Q: What does HSE06 hybrid DFT give for substitutional Se on the P site in BaScP2O8 (space group P-3m1, no. 164) (1 of 6 replaced) (remark: doubtful: it includes the strain energy of another functional's geometry)?
A: The substitutional energy is 3.99 eV.

Task: estimate the HLE16 result for a (10-10)-oriented surface of MgZnSSe (space group P6_3mc, no. 186) (10.4 Å thick film).
Answer: E_vac − E_CBM 4.12 eV